{"compound": "triclinic GeSiO4", "space_group": "P1", "system": "ordered P1 structure with 50% unlike-atom pairs", "method": "GGA-PBE", "energy relative to the C2 ordering with 75% unlike pairs [meV per atom]": -5.402}